Task: estimate the r²SCAN result for Mg2AgIn (I4/mmm).
Answer: bandwidth of hyperbolic dispersion 0.00 eV and average interband ε₂ between 800 and 2500 nm 47

Task: estimate the r²SCAN result for BaNi5Ga3 (Cmcm).
Answer: bandwidth of hyperbolic dispersion 0.00 eV and average interband ε₂ between 800 and 2500 nm 47

Q: What does r²SCAN give for TiTa3B8 (P6/mmm)?
A: The bandwidth of hyperbolic dispersion is 0.00 eV and the average interband ε₂ between 800 and 2500 nm is 35.

Task: estimate the r²SCAN result for Sc2HfZn8 (C2/m).
Answer: bandwidth of hyperbolic dispersion 0.00 eV and average interband ε₂ between 800 and 2500 nm 41